Simulation summary

tungstenite (WS2) (P6_3/mmc), germanium replacing tungsten | HSE | distance from the Ge atom to its nearest neighbour, S (charge 0) 2.40 Å | displacement of the Ge atom from the lattice site (charge 0) 0.03 Å | distance from the Ge atom to its nearest neighbour, S (charge -1) 2.38 Å | displacement of the Ge atom from the lattice site (charge -1) 0.08 Å | distance from the Ge atom to its nearest neighbour, S (charge -2) 2.38 Å | displacement of the Ge atom from the lattice site (charge -2) 0.04 Å
cubic CdS (F-43m), germanium replacing cadmium | r²SCAN (remark: this charge state isn't settled) | distance from the Ge atom to its nearest neighbour, S (charge +2) 2.26 Å | displacement of the Ge atom from the lattice site (charge +2) 0.01 Å | distance from the Ge atom to its nearest neighbour, S (charge +1) 2.40 Å | displacement of the Ge atom from the lattice site (charge +1) 0.05 Å
3R-MoS2 (R3m), Ge on Mo's site | r2SCAN+rVV10 | distance from the Ge atom to its nearest neighbour, S (charge 0) 2.42 Å | displacement of the Ge atom from the lattice site (charge 0) 0.02 Å | distance from the Ge atom to its nearest neighbour, S (charge -1) 2.41 Å | displacement of the Ge atom from the lattice site (charge -1) 0.00 Å | distance from the Ge atom to its nearest neighbour, S (charge -2) 2.42 Å | displacement of the Ge atom from the lattice site (charge -2) 0.01 Å